First-principles data

Compound, Space group, System, Method, Net magnetic moment [μB/atom]
SrMn2F6, "P-31m, No. 162", "(10-11) surface, 3.5 Å thick film", r2SCAN+rVV10, 1.11